Calculated properties

GaIn5P6 (space group No. 21) by HSE06 => computed largest energy gap near the Fermi level 1.522 eV, computed energy gap between occupied and unoccupied states 1.522 eV
AlCdSbSe (space group No. 160), substitutional Ga impurity at the Al site, 6.25% Ga by PBEsol+D3(BJ) => computed largest energy gap near the Fermi level 0.480 eV, computed energy gap between occupied and unoccupied states 0.480 eV
AgInMnTe3 (space group No. 1), neutral Ag-on-Mn antisite defect, 36-atom cell, from the pure elements by PBEsol => E_form 0.04 eV
ordered SnS1.2Se0.8 (space group No. 164), neutral S vacancy (site 1 of 3), 45-atom cell, from the pure elements by r2SCAN+rVV10 => E_form 1.75 eV
Co2Fe3NiPt4 (space group No. 25), (110) surface, 8.6 Å film by PBEsol => electronic DOS in a window of about ±0.2 eV centered on the Fermi energy 0.986 states/eV per atom, spin polarisation in the vicinity of the Fermi level -57.53 %, max. atomic spin moment m_s 3.061 Bohr magnetons
Ni3PtO8 (space group P-3m1) by rev-vdW-DF2 (remark: doubtful) => conduction-band effective mass 0.97 m₀
CuIn (space group No. 191), (10-10) surface, 6.1 Å film by r2SCAN => computed band gap 0.00 eV
Ag8Ga (space group No. 139) by HSE06 (remark: doubtful: it includes the strain energy of another functional's geometry) => heat of formation -0.01 eV/atom
BiMnO4 (space group No. 65) by r2SCAN => magnetization M 0.58 μB/atom
Y4SiGeS2 (space group I-4m2), Bi substituting for Ge, 1 in 4 by WC => electronic DOS in a window of about ±0.4 eV centered on the Fermi energy 0.211 states/eV per atom
NO9V4 (space group No. 1), close pair by r2SCAN+D3(BJ) (remark: doubtful: the reference from which the result counts may be unsound) => defect pairing energy (negative when pairing is favourable) -0.241 eV
HgS3Se3Zn5 (space group No. 6), neutral Se vacancy (site 2 of 3), 24-atom cell, from the pure elements by HSE06 (remark: doubtful: it includes the strain energy of another functional's geometry) => E_form 3.84 eV
α-CTa2 (space group No. 164), substitutional Cd impurity at the Ta site, 1 in 18 by r2SCAN-L (remark: doubtful: it includes the strain energy of another functional's geometry) => energy of substitution 3.67 eV
β-B4NiO7, substitutional Al impurity at the B site (site 2 of 2), 1 in 16 by DD-r2SCANH (remark: doubtful) => computed largest energy gap near the Fermi level 6.604 eV
Mo4W3 (space group No. 12), (110) surface, 8.6 Å film by r2SCAN => vacuum work function 4.37 eV
ordered GaTe0.375Se0.625 (space group No. 6), substitutional Cl impurity at the Te site (site 1 of 3), 1 in 6 by r2SCAN+D3(BJ) => length of lattice vector a 6.686 Å, lattice parameter b 3.861 Å, c 16.39 Å, mean distance between the dopant and its 3 nearest neighbours 2.575 Å, lattice volume change on a per-atom basis -1.236 %
CRu6Ti2 (space group No. 225) by PBEsol+DMFT => maximum dynamically screened moment of a d shell in the paramagnetic state 0.096 Bohr magnetons, max. d-shell μ_inst 1.563 Bohr magnetons, mass enhancement m*/m 1.163
Ge2SbTe4 (space group C2/m) by r2SCAN => computed band gap 0.00 eV
Sr2CaPt6PdB2 (space group C2/m) by r2SCAN => length of lattice vector a 9.604 Å, lattice parameter b 5.549 Å, c 8.363 Å
Ni2V3 (space group No. 139), (110) surface, 7.0 Å film by PBEsol => electronic DOS in a window of about ±0.2 eV centered on the Fermi energy 1.486 states/eV per atom
AuCuIn4 (space group No. 123), (101) surface, 11.1 Å film by r2SCAN+D4 => surface energy per unit area 0.86 J/m^2
Pt2Rh5 (space group No. 139), neutral Rh vacancy (site 1 of 3), 35-atom cell by HSE06 => electronic DOS in a window of about ±0.4 eV centered on the Fermi energy 0.979 states/eV per atom
CaCu2O3 (space group No. 59), substitutional H impurity at the O site (4-fold site), 16.7% H by HSE06 => electronic DOS in a window of about ±0.4 eV centered on the Fermi energy 0.145 states/eV per atom
Ga3RhSr (space group No. 107), neutral Ga vacancy (5-fold site), 25-atom cell, from the pure elements by HSE06 (remark: doubtful: it includes the strain energy of another functional's geometry) => E_form 1.46 eV
AsCuMg (space group No. 156), (11-20) surface, 8.2 Å film by HSE06 => computed band gap 0.70 eV
CuNb2Ni9 (space group No. 123) by PBEsol => electronic DOS in a window of about ±0.4 eV centered on the Fermi energy 0.689 states/eV per atom
Br2ClIn (space group No. 1), atomically thin sheet, 2 layers by r2SCAN+rVV10 => ionization potential (IP) 7.71 eV
SnGeS2Se2 (space group Cm), sheet, 2 layers by LDA (remark: doubtful) => conduction-band effective mass 0.32 m₀
CuMnSeTe (space group No. 8), neutral Mn-on-Cu antisite defect, 32-atom cell by PBEsol => mean radial shift ⟨Δr⟩ of the defect's first neighbours (negative if inward) 0.051 Å, largest displacement of a host atom 0.184 Å
Magnéli phase Ti6O11 (space group P-1), P substituting for O (site 1 of 11), 1 in 22 by PBEsol (remark: doubtful) => energy of substitution 6.32 eV
Sr2Rh, (111) film, about 8 Å thick by HSE06 (remark: doubtful: this k-mesh is coarse for a metal) => vacuum work function 2.57 eV
Ti3Ni2Si4 (space group C2/m), (001) surface, 6.8 Å film by HSE06 (remark: doubtful: it includes the strain energy of another functional's geometry) => surface energy per unit area 2.17 J/m^2